{"compound": "Cs2NaBiF6", "space_group": "Fm-3m", "system": "in the Cs2CuBiF6 lattice", "method": "PBEsol+D3(BJ)", "electron band mass [m_0]": 1.34}
{"compound": "YAlN2", "space_group": "R-3m", "method": "revPBE", "formation energy from the elements [eV atom⁻¹]": -1.1}
{"compound": "ScAlIn2O6", "space_group": "R3", "method": "PET-OMAD-S (machine-learned potential)", "V/N [A^3/atom]": 11}
{"compound": "Ba2ZrTiO6", "space_group": "Pmm2", "system": "-1.5% biaxial strain in the (001) plane", "method": "rigid-ion Morse (force field)", "remark": "doubtful", "strain-induced change in total energy [meV atom⁻¹]": 7.108, "mean in-plane stress σ_∥ (positive = tensile) [GPa]": -5.675}